First-principles data

LiPtIn2 (space group Fm-3m); WC; computed electronic band gap 0.00 eV
GeSi2 (space group P-3m1), +3.6% isotropic strain within the (0001) plane; GW (G0W0@PBE); computed electronic band gap 0.60 eV